{"compound": "Pt2CuZn", "space_group": "I4/mmm", "system": "(100) surface, 7.9 Å film", "method": "SOGGA", "E_vac − EF [eV]": 5.04}
{"compound": "CaNbO3", "space_group": "Pnma", "system": "(001) surface, 8.2 Å film", "method": "r²SCAN", "E_vac − EF [eV]": 2.68}
{"compound": "ErNi2Ge2", "space_group": "I4/mmm", "system": "(100) surface, 4.0 Å film", "method": "GGA-PBEsol", "E_vac − EF [eV]": 4.23}
{"compound": "BaGa3", "system": "(10-11) film, about 7 Å thick, with Sn for the outermost Ga", "method": "r²SCAN", "E_vac − EF [eV]": 3.54}
{"compound": "Ti2NiAl3", "space_group": "P63/mmc", "system": "(10-10) facet, film thickness 13.2 Å", "method": "HSE", "remark": "doubtful", "E_vac − EF [eV]": 4.01}
{"compound": "FePtCu2", "space_group": "P4mm", "system": "(110) facet, film thickness 9.5 Å", "method": "HSE", "E_vac − EF [eV]": 4.62}
{"compound": "BaLaPd2Sb2", "space_group": "P-3m1", "system": "(11-20) facet, film thickness 6.8 Å", "method": "r²SCAN", "E_vac − EF [eV]": 3.82}
{"compound": "Zr2ZnAl", "system": "(010) surface slab, around 8 Å in thickness, indices relative to the ordered structure's axes, outermost Al exchanged for Ga", "method": "optPBE-vdW", "E_vac − EF [eV]": 3.54}
{"compound": "NbW2Mo8", "space_group": "C2/m", "system": "(100) facet, film thickness 5.6 Å", "method": "GGA-PBEsol", "E_vac − EF [eV]": 3.95}
{"compound": "Co2Pt5Ni3", "space_group": "C2/m", "system": "(100) facet, film thickness 12.2 Å", "method": "r²SCAN", "E_vac − EF [eV]": 4.70}
{"compound": "CrRu2Zn", "space_group": "P4/mmm", "system": "(110) surface, 8.1 Å film", "method": "MVS", "E_vac − EF [eV]": 4.83}
{"compound": "YGa3Al2", "space_group": "P-3m1", "system": "(10-10) facet, film thickness 3.9 Å", "method": "r²SCAN", "E_vac − EF [eV]": 4.37}
{"compound": "Ti3MoC3", "space_group": "Cmcm", "system": "(001) facet, film thickness 10.7 Å", "method": "HSE12s", "E_vac − EF [eV]": 4.19}
{"compound": "RhPt2Al3", "system": "(110) surface slab, thickness ≈ 8 Å, Ru substituted for the outermost Al", "method": "r²SCAN", "remark": "doubtful", "E_vac − EF [eV]": 4.85}
{"compound": "W2SeTe3", "system": "arsenic incorporated on the tellurium sublattice (site 1 of 3) in a sheet, 1 out of 18", "method": "GGA-PBEsol", "remark": "doubtful", "E_vac − EF [eV]": 4.72}
{"compound": "Ba4PBiO", "space_group": "I4mm", "system": "(100) facet, film thickness 12.8 Å", "method": "r2SCAN+rVV10", "E_vac − EF [eV]": 2.61}
{"compound": "MgNi2H3", "space_group": "Cmce", "system": "(110) facet, film thickness 4.0 Å", "method": "EV93", "E_vac − EF [eV]": 3.01}
{"compound": "SrMg4Ag2", "space_group": "P42/mnm", "system": "(001) surface, 4.6 Å film", "method": "GGA-PBEsol", "remark": "doubtful", "E_vac − EF [eV]": 3.44}
{"compound": "Y2ZnIn", "space_group": "Fm-3m", "system": "(110) surface, 12.8 Å film", "method": "WC", "E_vac − EF [eV]": 3.69}
{"compound": "Pd2Ni6N", "space_group": "Fm-3m", "system": "(111) facet, film thickness 4.2 Å", "method": "BLYP", "E_vac − EF [eV]": 4.63}
{"compound": "MgHfSb", "space_group": "P4/nmm", "system": "(001) facet, film thickness 14.7 Å", "method": "GGA-PBEsol", "E_vac − EF [eV]": 3.80}
{"compound": "HfCu2", "space_group": "P6/mmm", "system": "(10-11) facet, film thickness 15.6 Å", "method": "HSE", "E_vac − EF [eV]": 4.11}
{"compound": "MgY2Au", "system": "(110) surface slab, thickness ≈ 8 Å, Pd substituted for the outermost Au", "method": "GGA-PBEsol", "E_vac − EF [eV]": 3.40}
{"compound": "Ba4PdCuZn2", "space_group": "P-6m2", "system": "(11-20) facet, film thickness 6.7 Å", "method": "HSE", "E_vac − EF [eV]": 2.52}